According to HSEsol+SOC, a (11-20)-oriented Ba<sub>2</sub>AuP surface [R-3m] (4.6 Å thick) has an IP of 3.5 eV. At the HSE06 level, a (10-10)-oriented ScNi<sub>3</sub>Ga<sub>2</sub> surface [P6<sub>3</sub>/mmc] (10.5 Å thick) shows a work function φ of 4.4 eV. At the r2SCAN level, Ti<sub>2</sub>NbIn [Fm-3m] shows an atomic volume of 18 A^3/atom. According to HSE06, a (0 1 0)-oriented RbGaP surface [C2/m] (7.9 Å thick) has an electron affinity (EA) of 1.4 eV.